First-principles data

| formula | symmetry | case | theory | result |
|---|---|---|---|---|
| HfPtS$_{2}$Se$_{2}$ | Pm | +6.75% shear strain between [010] and [100] | WC | harmonic mean of the directional hole effective masses 0.536 m0 |
| magnesium zinc oxide MgZn$_{2}$O$_{3}$ | Cm | - | PBEsol | mean Mg-site bond distance (CN = 4) 1.968 Å |